Simulation summary

formula	space group	system	theory	remark	result
La3Ru4Sn13	Pm-3n, no. 223	(100) facet, terminated by half a plane of Sn, with 2 Sn and LaRu4 beneath	r²SCAN	-	work function 4.3 eV
Hg2(H4TeO6)(H6TeO6)·2H2O	P-1, no. 2	(10-1) facet, H-terminated, with O (out of HO3), half a plane of H and H beneath, from the bulk band edges	r2SCAN+rVV10	-	ionization energy 6.4 eV
SrCu2O4	I41/a, no. 88	(110) facet, terminated by half a plane of Sr, with O beneath, from the bulk band edges	r²SCAN	-	electron affinity 4.5 eV
cubic double perovskite barium yttrium niobate	-	(100) facet, O-terminated, with 2 Ba beneath, from the bulk band edges	r²SCAN	-	electron affinity 0.8 eV
Ba6PdAg	P-31c	(0001) surface, ending in half a plane of Ag over 3 Ba	r²SCAN	-	tensile surface stress averaged over directions -0.1 N/m
Cu2InAlS4	I-42m, no. 121	Si substituting for Al (Si_Al), optimal growth conditions for forming the defect	r2SCAN with HSE06 band edges	further charges may be stable	formation energy with Fermi level at valence band top (charge +1) -0.56 eV
Magnéli phase tetravanadium heptoxide	-	(214) facet, terminated by half a plane of O, with half a plane of O and V4O3 beneath	r²SCAN	-	work function 4.9 eV
Sr3Ga3SbSi2O14	P321, no. 150	N substituting for O (N_O), at (x, y, z) = (0.09, 0.22, 0.77), Wyckoff 6g	r2SCAN with HSE06 band edges	-	zero phonon line (electron capture at charge 0) 2.81 eV; relaxation energy (electron capture at charge 0) 1.44 eV; mean phonon energy (electron capture at charge 0) 49 meV; lower bound on the Huang Rhys factor (electron capture at charge 0) 29.5; classical barrier to nonradiative capture (electron capture at charge 0) 0.32 eV; emission peak if radiative (electron capture at charge 0) 1.37 eV
ZnIn2SnP4	I-42m, no. 121	Li substituting for Zn (Li_Zn), optimal growth conditions for forming the defect	r2SCAN with HSE06 band edges	-	formation energy with Fermi level in mid gap 0.51 eV
cobalt(II) dicyanamide	Pnnm, no. 58	(110) facet, N-terminated, with 2 C beneath	r²SCAN	-	outer atoms move out from slab middle (N) -0.04 Å
monoclinic zirconium oxide	-	defect pair of Ga substituting for Zr and Sc substituting for Zr (Ga_Zr–Sc_Zr)	HSE06	-	net spin moment (charge -2) 0 μB
chalcopyrite-type ZGP	-	Ge vacancy (V_Ge)	r2SCAN with HSE06 band edges	further charges may be stable	unpaired electrons (charge +2) 0.00; unpaired electrons (charge +1) 1; unpaired electrons (charge 0) 0.00; unpaired electrons (charge -3) 1; unpaired electrons (charge -4) 0.00
CaIr3Si7	R-3c, no. 167	(11-23) facet, Si-terminated, with Si and 2 Si beneath	r²SCAN	-	work function 4.7 eV
monoclinic cupric fluoride	-	(110) facet, terminated by half a plane of F, with half a plane of Cu, half a plane of F and Cu beneath	r²SCAN	-	surface energy 0.5 J/m²
wurtzite zinc(II) oxide	P63mc, no. 186	defect pair of Na substituting for Zn and S substituting for O (Na_Zn–S_O)	HSE06	-	metastable transition level above valence band (+4/+3) 0.18 eV; metastable transition level below conduction band (+4/+3) 2.35 eV; metastable transition level above valence band (+3/+2) 1.31 eV; metastable transition level below conduction band (+3/+2) 1.22 eV; metastable transition level above valence band (+2/+1) 0.28 eV; metastable transition level below conduction band (+2/+1) 2.25 eV
hcp hafnium metal	-	dilute Nb solute	r²SCAN	it replaces Hf	heat of solution from its element 0.59 eV; heat of solution at saturation 0.59 eV; change of volume -4.1 Å³ per solute atom